Na$_2$HgSnSe$_4$ (#121) by r2SCAN+rVV10 => calculated density 4.68 g cm⁻³, ΔE vs. competing phases 70 meV per atom, atomization energy per atom 2.86 eV per atom
rhombohedral LaFeO$_3$ by r2SCAN+U+rVV10 => calculated density 6.69 g cm⁻³, ΔE vs. competing phases 5 meV per atom; vs measured: LaFeO3 (perovskite, Pnma): density 6.631 g/cm³ (from unit-cell volume)
U$_4$ZrC$_3$ (#166) by DFT-r2SCAN => calculated density 14.74 g cm⁻³, ΔE vs. competing phases 3 meV per atom, atomization energy per atom 6.74 eV per atom, N(E$_F$) 1.37 per eV per atom
KCrO$_2$ (#166) by DFT-r2SCAN => calculated density 4.28 g cm⁻³, atomization energy per atom 4.65 eV per atom
LiMg$_3$Mn$_2$H$_{12}$ (#166) by DFT-r2SCAN => calculated density 2.42 g cm⁻³, atomization energy per atom 2.47 eV per atom, N(E$_F$) 0.136 per eV per atom
Zn$_2$PdO$_3$ (#10) by DFT-r2SCAN => calculated density 6.57 g cm⁻³, atomization energy per atom 3.81 eV per atom
Cs6RbPdTe2 (P1) by DFT-PBE => calculated density 3.37 g cm⁻³, atomization energy per atom 1.94 eV per atom
K$_2$PdAs$_2$ (#63) by DFT-PBE => calculated density 3.97 g cm⁻³, ΔE vs. competing phases 174 meV per atom, atomization energy per atom 2.63 eV per atom, N(E$_F$) 0.75 per eV per atom
NbI$_3$Br$_2$ (#2) by r2SCAN+D4 => calculated density 4.74 g cm⁻³, ΔE vs. competing phases 5 meV per atom
LaPtSn (Imm2) by DFT-r2SCAN => calculated density 10.19 g cm⁻³, atomization energy per atom 5.42 eV per atom, N(E$_F$) 0.445 per eV per atom
CsKPt$_3$Se$_4$ (#42) by r2SCAN+rVV10 => calculated density 7.29 g cm⁻³, ΔE vs. competing phases 33 meV per atom, atomization energy per atom 4.20 eV per atom
GdZrTaB$_6$ (#194) by DFT-r2SCAN => calculated density 8.74 g cm⁻³, atomization energy per atom 6.88 eV per atom, N(E$_F$) 0.10 per eV per atom
Co$_2$O(PO$_4$) (#62) by r2SCAN+U => calculated density 4.42 g cm⁻³, ΔE vs. competing phases 12 meV per atom
Mg$_2$(OH)$_3$Cl (#31) by r2SCAN+rVV10 => calculated density 2.55 g cm⁻³, ΔE vs. competing phases 33 meV per atom, atomization energy per atom 4.25 eV per atom
LuOCl (C2/m) by DFT-r2SCAN => calculated density 6.41 g cm⁻³, atomization energy per atom 6.15 eV per atom
KMnCl$_2$F$_2$ (#123) by r2SCAN+U => calculated density 2.77 g cm⁻³, ΔE vs. competing phases 36 meV per atom, N(E$_F$) 0.14 per eV per atom